At the hybrid DFT (HSE06) level, Bi₂Ga₂Te₅ (space group No. 164) shows a calculated least direct gap of 0.60 eV.
At the Boltzmann equation in PET-MAD, on a structure that the potential relaxed and DFT didn't level, BaCs₃SbTe₃Zr (space group No. 14) (temperature: 300) shows a share of the lattice thermal conductivity that is tunnelling between modes at 300 K by the Boltzmann equation in a learned potential of 48.91 %, a share of the heat-carrying phonons' scattering that is by four-phonon collisions at 300 K by the Boltzmann equation in a learned potential of 14.6 %, a free path beyond which half of the heat is carried at 300 K by the Boltzmann equation in a learned potential of 7.8 nm, a lattice thermal conductivity along a at 300 K by the Boltzmann equation in a learned potential of 0.25 W/(m K), a lattice thermal conductivity along b at 300 K by the Boltzmann equation in a learned potential of 0.22 W/(m K) and a lattice thermal conductivity along c at 300 K by the Boltzmann equation in a learned potential of 0.22 W/(m K).
At the strained cells' stresses (r2SCAN) level, CaLa2C6 (space group P21/c) (temperature: 900, bands: hse06, carriers: electrons, doping: 19) shows a longitudinal modulus, as AMSET was given it of 138 GPa.
At the Meep, on r2SCAN+rVV10 level, GaIr₂Sc (space group No. 225) shows a contrast of the mask's dense lines of 93.4 % and a mask's difference in best focus between two pitches of 7.5 nm.
At the DFT (r2SCAN) level, GeSiTi (space group No. 63) shows a phonon-limited resistivity at 300 K along the best direction of 14.95 μΩ cm.
According to DFT (r2SCAN), NTa₂ (1 0 0) (space group No. 136) (remark: perhaps lowered by a distortion) has a surface energy of 2.43 J/m2.
According to r2SCAN+rVV10, Bi₆Li₂PbSn (space group No. 160) has a volume of 31.3 Å³/atom.
At the r2SCAN+rVV10 level, Ba₃Bi₄ (space group No. 198) shows a net moment of 0.00 μB/atom.
At the DFT (r2SCAN) level, BeSiV (space group No. 194) shows a net moment of 0.41 μB/atom.
At the DFT (r2SCAN) level, Ca₂H₃InO₄ (space group No. 11) shows a net moment of 0.00 μB/atom.
According to AMSET without the carriers' screening of phonons (r2SCAN's bands fitted to HSE06's, with spin-orbit coupling), BiGaGe2Te6 (space group R3) (temperature: 600, bands: hse06, carriers: holes, doping: 19) has a mobility of holes at 600 K by AMSET of 22 cm²/(V s), a mobility of holes at 600 K by AMSET along the second-best axis of 29 cm²/(V s), a share of polar phonons in the pure crystal's scattering of holes at 600 K of 89 %, a rate at which polar phonons scatter holes in the pure crystal at 600 K of 99.0 per ps, a mobility with 10¹⁹ holes per cm³ at 600 K by AMSET of 18 cm²/(V s) and a conductivity with 10¹⁹ holes per cm³ at 600 K by AMSET of 29 S/cm.
At the DFT (PBEsol) level, N₄NbTi₂ (space group No. 65) shows a shear modulus of 161 GPa and a Young's modulus of 388 GPa.
At the r2SCAN+U level, CaSnW2O8 (space group C2) shows a density of 6.60 g/cm³ and an energy above competing phases of 52 meV/atom.
At the r2SCAN+rVV10 level, PbSe2 (space group P-3m1) shows a density of 7.79 g/cm³, a cohesive energy of 3.00 eV/atom and a states at Fermi level of 0.601 per eV per atom.
As measured, Bi2O3 (δ) has a band gap of 2.75 eV (indirect). According to hybrid DFT (HSE06), Bi₂O₃ (space group No. 36) has a calculated band gap of 2.99 eV.
In the lab, ZnTa2O6 (Pbcn) shows a band gap of 4.36 eV. At the r2SCANh level, ZnTa2O6 (space group Imm2) shows a calculated least direct gap of 4.33 eV and a density of 8.06 g/cm³.
According to DFT (r2SCAN), Hf4Ni3CuSn4 (space group P-43m) has an energy of formation of -0.57 eV/atom.
At the r2SCAN+rVV10 level, the (111) surface of PoTe (space group P2) (remark: may be polar) shows a surface energy of 0.42 J/m2.
At the hybrid DFT (HSE06) level, Li3O(NO3) (space group P63/mmc) shows a calculated band gap of 2.01 eV.
According to DFT (r2SCAN), F₉Nb₇O₁₂ (space group No. 148) has a spin polarisation of the current, negative for the minority spin of 99 %, a lowest plasma frequency of any direction of 0.90 eV, a highest plasma frequency of any direction of 1.09 eV, a resistivity times mean free path of 91.8 10⁻¹⁶ Ω m², a resistivity times mean free path, along the best axis of 81.6 10⁻¹⁶ Ω m² and a resistivity times mean free path, along the worst axis of 122.3 10⁻¹⁶ Ω m².
According to DFT (r2SCAN), Mg₂O₁₂Si₅ (space group No. 51) has a volume of 14.6 Å³/atom.
According to hybrid DFT (HSE06), Be₂CuInSe₄ (space group No. 121) has a net moment of 0.00 μB/atom.
At the DFT (r2SCAN) level, Ta₉W (space group No. 123) shows a net moment of 0.00 μB/atom.
At the r2SCAN+U+rVV10 level, BrCl₈NaTi₂ (space group No. 11) shows a Debye mean of the sound speeds of 2.02 km/s, a highest sound speed in any direction of 3.85 km/s, a lowest sound speed in any direction of 1.63 km/s, an acoustic impedance of a polycrystal of 8.7 MRayl and a least lattice thermal conductivity at 300 K by Cahill's model of 0.43 W/(m K).
At the Meep, on r2SCAN with the gap of G0W0 from r2SCAN level, galena (PbS) (space group Fm-3m) (gap: G0W0, wavelength: 365, period: 100, width: 30, height: 150) shows a wire-grid extinction ratio at 365 nm of 52.4 dB and a wire-grid transmittance at 365 nm of 51 %.
According to hybrid DFT (HSE06), Sc3Al5O12 (space group R3) has an energy of formation of -3.30 eV/atom.
According to G0W0 with spin-orbit coupling, K2NiF4-type Ba₂O₄Sn has a calculated band gap of 4.80 eV.
According to r2SCAN+rVV10, O₈SmTlW₂ (3 1 1̄) (space group No. 15) has a surface energy of 0.97 J/m2.
According to r2SCAN+rVV10, AlGe₄InNa₂ (space group No. 9) has an energy of formation of -0.14 eV/atom.
According to DFT (r2SCAN), B₄Os₄Pr (1 1 0) (space group No. 86) has a work function of 3.14 eV.
At the r2SCAN+rVV10 level, Nb₅Ti (0001) (space group No. 164) shows a surface energy of 2.65 J/m2.
At the hybrid DFT (HSE06) level, B1 CaPo shows a calculated least direct gap of 2.48 eV.